{"compound": "TeI4", "space_group": "I41/amd", "method": "r²SCAN+D3(BJ)", "theoretical bandgap [eV]": 1.80}
{"compound": "ordered In₀.₆₂₅Ga₀.₃₇₅Te", "space_group": "Pm", "system": "(001) plane strained biaxially by +0.5%", "method": "DFT-PBEsol", "longest Te bond length in the first coordination shell [Å]": 3.443, "perpendicular strain ε_⊥ along the (001) normal [%]": -0.141}